* Ba2IrNiO6 in Fm-3m, Co substituting for Ni, 1 in 4: PBEsol (remark: doubtful: the moment doesn't fit the electron count, so bands are partly filled on this k-mesh) density of states within about 0.4 eV of the Fermi level 0.500 states/eV per atom, spin polarisation near the Fermi level -7.11 %, net spin moment of the cell 20.74 μB, largest spin moment on one atom 2.705 μB
* CaPtAl in Pbcm: BEEF-vdW density of states within about 0.4 eV of the Fermi level 0.448 states/eV per atom